Calculated properties

crystal  space group  method  bulk modulus B0 [GPa]
hexagonal Ta2Ti2VN5  No. 187  DFT (PBEsol)  319
tetragonal Al2Se5  No. 87  AM05  20
rhombohedral Hf2AlN  No. 166  SevenNet-0 (machine-learned potential)  154
cubic BaMg3O4  No. 221  DFT (PBEsol)  111